Compound	System	Functional	Remark	Result
amorphous HfO₂ surface with an OH density of 6.7 nm⁻²	reaction [C2H2N3]* + Hf(NMe2)4 → NMe2* + [C2H2N3]Hf(NMe2)3* (Hf(NMe2)4 = tetrakis(dimethylamido)hafnium) at a full inhibitor layer of 1,2,4-triazole (bound by triazole + OH* → C2H2N3* + H2O; 4.2 per nm²), 10 Pa gas pressure, 1.19 nm² cell	transition-state theory on rev-vdW-DF2//r2SCAN+rVV10	not checked against measurements; an unconfirmed saddle; one patch of a glass that a learned potential made; the product can fall back, so it assumes a further step that takes 1 s; with estimated vibrations	log10 of the net rate per site in s⁻¹ at 150 °C, ignoring competing reactions -13.0; log10 of the net rate per site in s⁻¹ at 250 °C, ignoring competing reactions -14.5; log10 of the net rate per site in s⁻¹ at 350 °C, ignoring competing reactions -15.5
reaction C2H6* → 2 CH3* on Si-terminated C54-TiSi2(111)	-	harmonic transition-state theory on RPBE//rev-vdW-DF2	the reactant is unbound in this method, so this means little	base-10 logarithm of the forward reaction rate constant in s⁻¹ at 200 °C -14.9; base-10 logarithm of the forward reaction rate constant in s⁻¹ at 300 °C -10.2; base-10 logarithm of the forward reaction rate constant in s⁻¹ at 400 °C -6.8
bare RuAl(110)	F atom (in F4W; bonded to W; one of 2 alike) of reacted WF6 (split into F4W (on Al and Ru) and 2 × F (on Al and Ru)), coverage 1.00 per nm²	r2SCAN ΔSCF on r2SCAN+rVV10 geometries	not checked against measurements; other products may be lower	ΔBE(F 1s) vs. F bonded to W in WF₆(g) (adsorbate-free surface work function Φ added) -3.97 eV; F 1s binding-energy shift excluding final-state relaxation, relative to F bound to W in gaseous WF₆ and aligned to the vacuum level by adding the adsorbate-free work function -1.29 eV; electronic relaxation part of the work-function-corrected fluorine 1s XPS shift vs. F attached to W in WF₆ vapour (Φ of the adsorbate-free surface added) -2.68 eV
reaction PtOF₂(g) + e⁻ → PtOF⁻(g) + F(g)	-	r2SCAN-D4//ωB97X-D3(BJ)	not checked against measurements	thermochemical reaction threshold ΔE(0 K) -0.58 eV